DFT results

We ran r²SCAN+D3(BJ) on SnTiS4 [P3m1] (-3% biaxial (0001) strain at constant perpendicular cell length) (remark: without LO-TO splitting) and found that its ω_max(Γ) is 405 1/cm.
We ran GGA-PBEsol on SnBi2O5 [Cmc21] (remark: without LO-TO splitting) and found that its ω_max(Γ) is 694 1/cm.